crystal; space group; method; orientation-averaged electron mobility at 300 K [cm² V⁻¹ s⁻¹]
ordered Sc0.25Al0.75N; Pm; PBEsol on HSE06 bands+SOC; 404.6